First-principles data

DFT (r2SCAN) gives BaPbNb2N2O4 in I4mm (remark: doubtful: the cell and its end members may not have kept one structure) an energy of mixing from PbNbNO2 and BaNbNO2 in the I4cm structure of 2.048 meV/atom.